formula; space group; case; method; remark; E_surf [J m⁻²]
CoPtPdNi; No. 119; (100) surface plane, 3.8 Å film; PBEsol; -; 2.26
KScSe2; No. 164; (11-20) surface plane, 13.7 Å film; r2SCAN; -; 0.54
CuAl4; No. 139; (110) surface plane, 6.0 Å film; r2SCAN; -; 1.21
Sc4BBr3Cl2; C2/m; (010) surface, 5.4 Å film; PBEsol; -; 0.98
Ti2GaN; No. 194; (10-10) surface plane, 12.9 Å film; r2SCAN; -; 2.70
RuB; Immm; (100) surface, 4.3 Å film; PBEsol; -; 2.96
W2RuIr4Cu; No. 156; (11-20) surface plane, 6.8 Å film; r²SCAN+SOC; doubtful: it includes the strain energy of another functional's geometry; 3.15
Ni3AgSn2Sb; Cm; (010) surface, 6.2 Å film; LDA; doubtful: it includes the strain energy of another functional's geometry; 1.19
SrScAs; No. 139; (100) surface plane, 8.7 Å film; HSE06; doubtful: it includes the strain energy of another functional's geometry; 0.79
Zr2Ti3RuN6; No. 12; (010) surface plane, 4.6 Å film; vdW-DF-C09; doubtful: it includes the strain energy of another functional's geometry; 3.10
Sc2Te3; No. 148; (11-20) surface plane, 10.6 Å film; SCAN; doubtful: it includes the strain energy of another functional's geometry; 0.57
Mn2IrAl; No. 216; (110) surface plane, 6.2 Å film; HSE06; doubtful: it includes the strain energy of another functional's geometry; 1.73
RuNi4Al5; P4/m; (110) surface, 13.6 Å film; MACE-MPA-0 (machine-learned potential); -; 2.08
Fe5Co6Si; No. 71; (001) surface plane, 11.8 Å film; HSE12s; doubtful: it includes the strain energy of another functional's geometry; 2.75
TiTaNi2Si2; Amm2; (010) surface, 3.9 Å film; PET-OMat-S (machine-learned potential); -; 2.03
BaCuSF; P4/nmm; (100) surface, 8.1 Å film; SevenNet-0 (machine-learned potential); -; 0.29
PdAl2; Fm-3m; (110) surface, 10.4 Å film; r2SCAN; -; 1.41
AgCuZn2; No. 119; (100) surface plane, 7.4 Å film; r²SCAN+SOC; -; 1.26
CrTi2MoN4; No. 156; (11-20) surface plane, 7.0 Å film; r2SCAN; doubtful: it includes the strain energy of another functional's geometry; 2.33
Be3N2; P63/mmc; (10-10) surface, 9.8 Å film; LDA; doubtful: it includes the strain energy of another functional's geometry; 2.33
MgSnCoF6; No. 149; (11-20) surface plane, 10.6 Å film; HSE06; doubtful: two programs disagree under PBEsol; 0.33
SrGa2Al; Pnma; (001) surface, 17.2 Å film; HSE06; doubtful: it includes the strain energy of another functional's geometry; 0.85
AgCu9; No. 123; (101) surface plane, 10.2 Å film; r2SCAN; -; 1.64
V3C; No. 62; (010) surface plane, 13.1 Å film; HISS; doubtful: it includes the strain energy of another functional's geometry; 2.94